NiCu₁₂Ca₃O₁₆ (space group #42) was studied in r2SCAN, where its shear elastic modulus equals 57 GPa and its Young modulus equals 154 GPa.
MoTi₈C₆Sb₂ (space group #7) was studied in r2SCAN, where its shear elastic modulus equals 101 GPa and its Young modulus equals 252 GPa.